Simulation summary

Crystal, Symmetry, Method, Volume [Å³ per atom]
ordered Cs₀.₅K₀.₅Cl, "P4/mmm, no. 123", PET-OMAD-S (machine-learned potential), 36.6